DFT results

Within PBE+D3(BJ), an ultrathin sheet of hafnium diselenide (bilayer, 180° twist, Se on top of Hf) is found to have an EA of 5.57 eV.
Within PBE+D3(BJ), a sheet of InGaS2 (remark: doubtful) is found to have an EA of 4.21 eV.
An ultrathin sheet of gallium selenide (bilayer, 180° twist, Se above a hollow site) was studied in HSE, where its EA equals 3.58 eV.
An ultrathin sheet of indium monotelluride (bilayer, 0° twist, Te atop Te) was studied in r²SCAN, where its EA equals 3.83 eV.
Within r2SCAN+D3(BJ), an ultrathin sheet of Bi₂Se₂Te (bilayer, 0° twist, Se atop Se) is found to have an EA of 4.69 eV.
Within HSE06@PBE, an ultrathin sheet of InGaSSe (bilayer, 180° twist, Se above a hollow site) is found to have an EA of 4.43 eV.
An ultrathin sheet of tungsten diselenide (parallel bilayer, Se-on-W stacking) was studied in HSE06@PBE (remark: doubtful: the step to a band edge, which was taken from another method's bands, may not hold here), where its EA equals 3.35 eV.
An ultrathin sheet of cadmium fluoride (bilayer, one layer rotated by 180°, F directly above F) was studied in DFT-LDA, where its EA equals 5.82 eV.
A sheet of BiSbSe2Te (two layers, turned 180°, Se over Te) was studied in DFT-LDA, where its EA equals 5.03 eV.
Within r2SCAN+D3(BJ), an ultrathin sheet of BiSbSTe₂ (bilayer, 0° twist, Te atop Te) (remark: doubtful) is found to have an EA of 5.51 eV.
An ultrathin sheet of HfSTe (bilayer, parallel stacking, S above a hollow site) was studied in r²SCAN, where its EA equals 5.23 eV.
Within MS2, a sheet of MoS2 is found to have an EA of 4.33 eV.
An ultrathin sheet of BiSbSe₃ was studied in PBE+D3(BJ) (remark: doubtful), where its EA equals 4.95 eV.
A sheet of HfSSe (two layers, parallel, S over Se) was studied in GGA-PBEsol, where its EA equals 5.27 eV.
An ultrathin sheet of gallium(II) sulfide (bilayer, 0° twist, S atop S) was studied in r2SCAN+D3(BJ), where its EA equals 3.82 eV.
Within BLYP, an ultrathin sheet of indium monosulfide (bilayer, 180° twist, S on top of In) is found to have an EA of 4.51 eV.
Within HSE06@PBE, an ultrathin sheet of SnSb₂Se₂Te₂ (bilayer, 0° twist, Te atop Te) (remark: doubtful: the step to a band edge, which was taken from another method's bands, may not hold here) is found to have an EA of 4.73 eV.
Within HSE, an ultrathin sheet of boron nitride (bilayer, 180° twist, N above a hollow site) (remark: doubtful: the step to a band edge, which was taken from another method's bands, may not hold here) is found to have an EA of 1.16 eV.
Within HSE, an ultrathin sheet of Zn₂PI (parallel bilayer, I-on-P stacking) (remark: doubtful) is found to have an EA of 3.29 eV.
Within PBE+D3(BJ), an ultrathin sheet of tin disulfide (bilayer, one layer rotated by 180°, S directly above S) is found to have an EA of 5.33 eV.
Within PBE+D3(BJ), an ultrathin sheet of PtSSe (parallel bilayer, Se-on-S stacking) (remark: doubtful) is found to have an EA of 5.39 eV.
An ultrathin sheet of thallium(I) oxide (180°-twisted bilayer with Tl directly above non-interfacial Tl) was studied in SCAN, where its EA equals 3.95 eV.
Within PBE+D3, an ultrathin sheet of Sb₂SeTe₂ (parallel bilayer, Te-on-Se stacking) (remark: doubtful) is found to have an EA of 4.93 eV.
Within PBE+D3(BJ), a sheet of In2S3 (two layers, parallel, S over S) is found to have an EA of 5.79 eV.